r2SCAN predicts that the recoil ejection of CH from the surface of diamond(111), with one H on each top C atom (kick along the outward normal to the group CH as a whole, which has 3 C-C bonds to the surface and whose C lies 1.10 Å below the highest atom, 0.88 nm² cell at 0 K) has a mean length of its C-C bonds to the surface (before the kick) of 1.53 Å, a C-H bond length within the group (before the kick) of 1.10 Å and a total Bader charge of the group (before the kick) of -0.02 e.